DFT results

double perovskite Sr2CoNbO6 [Fm-3m, cubic] by r²SCAN+U => vibrational free energy (50 K) 64 meV/atom, vibrational free energy (100 K) 63 meV/atom, vibrational free energy (200 K) 53 meV/atom, vibrational free energy (298 K) 36 meV/atom, vibrational free energy (600 K) -52 meV/atom, vibrational free energy (1000 K) -226 meV/atom
Y2ZnS4 [Fd-3m] by r²SCAN => vibrational free energy (50 K) 36 meV/atom, vibrational free energy (100 K) 33 meV/atom, vibrational free energy (200 K) 16 meV/atom, vibrational free energy (298 K) -10 meV/atom, vibrational free energy (600 K) -134 meV/atom, vibrational free energy (1000 K) -357 meV/atom
La(H2PO2)3 [P-1, triclinic] by r²SCAN => vibrational free energy (50 K) 148 meV/atom, vibrational free energy (100 K) 146 meV/atom, vibrational free energy (200 K) 138 meV/atom, vibrational free energy (298 K) 124 meV/atom, vibrational free energy (600 K) 58 meV/atom, vibrational free energy (1000 K) -74 meV/atom
Nb3ICl7 [P3m1, trigonal] by r²SCAN+rVV10 => vibrational free energy (50 K) 37 meV/atom, vibrational free energy (100 K) 34 meV/atom, vibrational free energy (200 K) 18 meV/atom, vibrational free energy (298 K) -8 meV/atom, vibrational free energy (600 K) -130 meV/atom, vibrational free energy (1000 K) -351 meV/atom
Sc4Ir7Ge6 [Im-3m, cubic] by r²SCAN => vibrational free energy (50 K) 31 meV/atom, vibrational free energy (100 K) 28 meV/atom, vibrational free energy (200 K) 9 meV/atom, vibrational free energy (298 K) -20 meV/atom, vibrational free energy (600 K) -152 meV/atom, vibrational free energy (1000 K) -387 meV/atom
Pb3ZrTi2O9 [Cm, monoclinic] by r²SCAN => vibrational free energy (50 K) 55 meV/atom, vibrational free energy (100 K) 51 meV/atom, vibrational free energy (200 K) 37 meV/atom, vibrational free energy (298 K) 15 meV/atom, vibrational free energy (600 K) -93 meV/atom, vibrational free energy (1000 K) -292 meV/atom
SrNi2Ge2 [I4/mmm, tetragonal] by r²SCAN => vibrational free energy (50 K) 27 meV/atom, vibrational free energy (100 K) 23 meV/atom, vibrational free energy (200 K) 1 meV/atom, vibrational free energy (298 K) -32 meV/atom, vibrational free energy (600 K) -176 meV/atom, vibrational free energy (1000 K) -427 meV/atom
K2PrBr5 [Pnma] by r²SCAN+rVV10 => vibrational free energy (50 K) 17 meV/atom, vibrational free energy (100 K) 10 meV/atom, vibrational free energy (200 K) -21 meV/atom, vibrational free energy (298 K) -62 meV/atom, vibrational free energy (600 K) -235 meV/atom, vibrational free energy (1000 K) -525 meV/atom
TaSbF10 [P-1, triclinic] by r²SCAN+rVV10 => vibrational free energy (50 K) 57 meV/atom, vibrational free energy (100 K) 54 meV/atom, vibrational free energy (200 K) 39 meV/atom, vibrational free energy (298 K) 16 meV/atom, vibrational free energy (600 K) -91 meV/atom, vibrational free energy (1000 K) -290 meV/atom
Rb2LiGaF6 [R-3m, rhombohedral] by r²SCAN => vibrational free energy (50 K) 44 meV/atom, vibrational free energy (100 K) 41 meV/atom, vibrational free energy (200 K) 26 meV/atom, vibrational free energy (298 K) 2 meV/atom, vibrational free energy (600 K) -113 meV/atom, vibrational free energy (1000 K) -323 meV/atom
Ba2YBiO6 [R-3] by r²SCAN => vibrational free energy (50 K) 49 meV/atom, vibrational free energy (100 K) 46 meV/atom, vibrational free energy (200 K) 31 meV/atom, vibrational free energy (298 K) 7 meV/atom, vibrational free energy (600 K) -105 meV/atom, vibrational free energy (1000 K) -311 meV/atom
melilite-type Ba2CoGe2O7 by r²SCAN+U => vibrational free energy (50 K) 61 meV/atom, vibrational free energy (100 K) 59 meV/atom, vibrational free energy (200 K) 46 meV/atom, vibrational free energy (298 K) 25 meV/atom, vibrational free energy (600 K) -76 meV/atom, vibrational free energy (1000 K) -265 meV/atom
chalcopyrite ZnSiAs2 by r²SCAN => vibrational free energy (50 K) 40 meV/atom, vibrational free energy (100 K) 36 meV/atom, vibrational free energy (200 K) 20 meV/atom, vibrational free energy (298 K) -5 meV/atom, vibrational free energy (600 K) -126 meV/atom, vibrational free energy (1000 K) -344 meV/atom
GaCrSbO6 [P42nm, tetragonal] by r²SCAN+U => vibrational free energy (50 K) 76 meV/atom, vibrational free energy (100 K) 75 meV/atom, vibrational free energy (200 K) 69 meV/atom, vibrational free energy (298 K) 56 meV/atom, vibrational free energy (600 K) -17 meV/atom, vibrational free energy (1000 K) -168 meV/atom
Sc(IO3)3 [R-3, rhombohedral] by r²SCAN+rVV10 => vibrational free energy (50 K) 66 meV/atom, vibrational free energy (100 K) 64 meV/atom, vibrational free energy (200 K) 52 meV/atom, vibrational free energy (298 K) 33 meV/atom, vibrational free energy (600 K) -62 meV/atom, vibrational free energy (1000 K) -243 meV/atom
BaSrZnS3 [Pnma, orthorhombic] by r²SCAN+rVV10 => vibrational free energy (50 K) 31 meV/atom, vibrational free energy (100 K) 27 meV/atom, vibrational free energy (200 K) 7 meV/atom, vibrational free energy (298 K) -23 meV/atom, vibrational free energy (600 K) -159 meV/atom, vibrational free energy (1000 K) -398 meV/atom
alpha-SrCr2O4 by r²SCAN+U => vibrational free energy (50 K) 70 meV/atom, vibrational free energy (100 K) 69 meV/atom, vibrational free energy (200 K) 62 meV/atom, vibrational free energy (298 K) 48 meV/atom, vibrational free energy (600 K) -30 meV/atom, vibrational free energy (1000 K) -189 meV/atom
Y4MnOSe6 [P63mc, hexagonal] by r²SCAN => vibrational free energy (50 K) 28 meV/atom, vibrational free energy (100 K) 23 meV/atom, vibrational free energy (200 K) 2 meV/atom, vibrational free energy (298 K) -31 meV/atom, vibrational free energy (600 K) -174 meV/atom, vibrational free energy (1000 K) -424 meV/atom
Rb2ZrF6 [P-3m1, trigonal] by r²SCAN => vibrational free energy (50 K) 38 meV/atom, vibrational free energy (100 K) 33 meV/atom, vibrational free energy (200 K) 13 meV/atom, vibrational free energy (298 K) -18 meV/atom, vibrational free energy (600 K) -152 meV/atom, vibrational free energy (1000 K) -389 meV/atom
ZnMnCr4S8 [F-43m, cubic] by r²SCAN => vibrational free energy (50 K) 46 meV/atom, vibrational free energy (100 K) 44 meV/atom, vibrational free energy (200 K) 33 meV/atom, vibrational free energy (298 K) 12 meV/atom, vibrational free energy (600 K) -92 meV/atom, vibrational free energy (1000 K) -288 meV/atom
Ba2BiAlO6 [Fm-3m, cubic] by r²SCAN => vibrational free energy (50 K) 54 meV/atom, vibrational free energy (100 K) 52 meV/atom, vibrational free energy (200 K) 40 meV/atom, vibrational free energy (298 K) 21 meV/atom, vibrational free energy (600 K) -79 meV/atom, vibrational free energy (1000 K) -267 meV/atom
K3YF6 [P21/c] by r²SCAN => vibrational free energy (50 K) 35 meV/atom, vibrational free energy (100 K) 31 meV/atom, vibrational free energy (200 K) 12 meV/atom, vibrational free energy (298 K) -18 meV/atom, vibrational free energy (600 K) -150 meV/atom, vibrational free energy (1000 K) -384 meV/atom
Rb2Hg3Se4 [Ibam, orthorhombic] by r²SCAN+rVV10 => vibrational free energy (50 K) 14 meV/atom, vibrational free energy (100 K) 3 meV/atom, vibrational free energy (200 K) -34 meV/atom, vibrational free energy (298 K) -82 meV/atom, vibrational free energy (600 K) -275 meV/atom, vibrational free energy (1000 K) -591 meV/atom
MgGa2SnAs4 [I-42m, tetragonal] by r²SCAN+rVV10 => vibrational free energy (50 K) 32 meV/atom, vibrational free energy (100 K) 28 meV/atom, vibrational free energy (200 K) 9 meV/atom, vibrational free energy (298 K) -21 meV/atom, vibrational free energy (600 K) -154 meV/atom, vibrational free energy (1000 K) -391 meV/atom